Calculated properties

NbWS3Se (No. 156) by HSE06+D3(BJ) → electronic density of states near the Fermi level (within about 0.2 eV) 0.348 states/eV per atom, G_H 45.28 GPa, Hill-averaged Young's modulus 112.0 GPa, elastic modulus C11 231.5 GPa, elastic modulus C12 63.63 GPa, elastic modulus C13 11.90 GPa
Zr4FePd (No. 123) by r2SCAN+rVV10 → electronic density of states near the Fermi level (within about 0.2 eV) 0.953 states/eV per atom, spin polarization around the Fermi energy -26.62 %, largest atomic spin magnetic moment 1.828 μ_B
Ag4AuSn (No. 5), -3.6% uniaxial strain along [001], other dimensions held by BEEF-vdW → electronic density of states near the Fermi level (within about 0.2 eV) 0.294 states/eV per atom, uniaxial stress (tension positive) -4.672 GPa
NbB4 (No. 71), on the lattice of CrB4 by LDA → electronic density of states near the Fermi level (within about 0.2 eV) 0.250 states/eV per atom
Y3Cu2Ag (No. 123) by HISS+SOC → electronic density of states near the Fermi level (within about 0.2 eV) 0.495 states/eV per atom
ZrHfPt (No. 129), on the lattice of ZrTiPt by MS1 (remark: doubtful) → electronic density of states near the Fermi level (within about 0.2 eV) 0.484 states/eV per atom
CuAgGaBO4 (No. 82) by r2SCAN+D4 → electronic density of states near the Fermi level (within about 0.2 eV) 0.458 states/eV per atom
Y3Au2In (No. 123), -2% biaxial strain in the (100) plane by WC → electronic density of states near the Fermi level (within about 0.2 eV) 0.676 states/eV per atom, E_strain 5.316 meV/atom, avg. in-plane stress (+ = tension) -1.849 GPa
Zr3TaC2N2 (R-3m), +3% biaxial strain in the (0001) plane, other dimensions held by r2SCAN+D3(BJ)-ATM → electronic density of states near the Fermi level (within about 0.2 eV) 0.308 states/eV per atom, E_strain 40.94 meV/atom, avg. in-plane stress (+ = tension) 17.16 GPa
TiMoPd (P4/nmm) by SCAN → electronic density of states near the Fermi level (within about 0.2 eV) 0.639 states/eV per atom
NbMo2C2 (R-3m) by OFR2 → electronic density of states near the Fermi level (within about 0.2 eV) 0.518 states/eV per atom
NbTi (Cmmm), on the lattice of NbAl by HSE12 → electronic density of states near the Fermi level (within about 0.2 eV) 0.986 states/eV per atom, mean carrier speed at the Fermi energy 4.919 10⁵ m/s